Computed values

Task: estimate the HSE06 hybrid DFT result for interstitial H in a W(110)/m-HfO₂(010)/W(110) stack (3.8 Å inside the electrode from interface 1, 9.4×10¹³ per cm²) (remark: one site in one model).
Answer: q_B(H), the net Bader charge -0.57 e

Q: What does r2SCAN meta-GGA give for interstitial H in Si2ON2 in Cmc21?
A: The Bader charge of the H atom in charge state +1 is 0.43 e and the Bader charge of the H atom in charge state -1 is -0.74 e.

Q: What does r²SCAN+rVV10 give for a hydrogen-on-selenium substitution in γ-InSe (on the 3a site with 3 In neighbours at a mean 2.65 Å)?
A: The Bader charge of the H atom in charge state +1 is -0.44 e and the Bader charge of the H atom in charge state -1 is -0.39 e.

Task: estimate the r²SCAN+rVV10 result for a hydrogen interstitial in GeAsSe in Pnna, No. 52.
Answer: Bader charge of the H atom in charge state +1 -0.17 e and Bader charge of the H atom in charge state -1 -0.26 e

Q: What does r2SCAN meta-GGA give for a hydrogen-on-fluorine substitution in rutile MgF₂?
A: The Bader charge of the H atom in charge state +2 is 0.73 e and the Bader charge of the H atom in charge state 0 is -0.80 e.

Q: What does r2SCAN meta-GGA give for a hydrogen-on-germanium substitution in GeSi₃ in P4̄m2, No. 115 (an ordered alloy) (remark: may be far off, from a poor partition)?
A: The Bader charge of the H atom in charge state 0 is -0.69 e and the Bader charge of the H atom in charge state -1 is -0.69 e.

Task: estimate the DFT (PBEsol) result for H_i in an m-ZrO₂(010) stack with TiN(001) electrodes on both sides (3.6 Å inside the electrode from interface 2, 9.2×10¹³ per cm²) (remark: one site in one model).
Answer: q_B(H), the net Bader charge 0.23 e

Task: estimate the r2SCAN meta-GGA result for a hydrogen interstitial in ZnInGaO₄ in R3m, No. 160.
Answer: Bader charge of the H atom in charge state +1 0.57 e